DFT-r2SCAN gives SrSnNbN₃ (Cc) an E_f of -0.81 eV atom⁻¹.
r²SCAN+U predicts that InTiO₃ (P2₁/c) has an E_f of -2.58 eV atom⁻¹.